We ran rev-vdW-DF2//r2SCAN+rVV10 on the removal of one surface atom as Si(g) on 4H-SiC(000-1), with one H on each top C atom, after adsorbing 24.4 O per nm² (0.98 nm² cell) (remark: not checked against measurements; a rebuilt layer, which a real surface needn't reach; an upper bound; on the hexagonally stacked one of this polytype's two terraces) and found that its removal energy at the easiest site found, with any ligands taken from the surface is 11.44 eV.